Calculated properties

amorphous phase of InGaZnO4 (3 K/ps quench), O atom (of a hydroxyl; neighbours In at 2.12 Å (which has 6 O), In at 2.14 Å (6 O); H at 0.980 Å; 0.98 Å from the defect) at interstitial H (charge +1; as a hydroxyl; nearest metals Ga at 2.5 Å, Ga at 2.5 Å, In at 2.7 Å, In at 2.7 Å and In at 3.0 Å) by r2SCAN ΔSCF (remark: a learned potential made the glass; without the cell's charged background, about 0.2 eV higher per unit of positive charge) → O 1s core-level shift (CLS) from the mean O binding energy in the pristine film 1.29 eV
OH-terminated SiO2(101) (α-cristobalite, single silanols, 4.9 OH nm⁻²), etch step (*O)2GeF2 + HF(g) → (*O)GeF3 + *OH (HF breaking the Ge-O back bond; once the site has reacted with 1 HF; Ge in place of the reacting Si atom), 1.63 nm² supercell by transition-state theory on r2SCAN+rVV10 (remark: this method missed its lab check on barriers) → log10(r/s⁻¹) for barrier crossing per vacant site from the gas at 1 Torr and 250 °C 1.1, log10(r/s⁻¹) for barrier crossing per vacant site from the gas at 1 Torr and 600 °C 1.5, log10 k (k in s⁻¹, reaction from the adsorbed state, 25 °C) -0.2, log10 k (k in s⁻¹, reaction from the adsorbed state, 250 °C) 5.1, log10 k (k in s⁻¹, reaction from the adsorbed state, 600 °C) 7.9